Crystal	Space group	Method	300 K resistivity of 8-nm-wide square nanowires calculated with the r²SCAN functional [micro-ohm cm]
Ti₂Zn₂N	P3̄m1, trigonal	r²SCAN	34.1
Ti₅B₄C₃	P3̄m1, trigonal	r²SCAN	38.8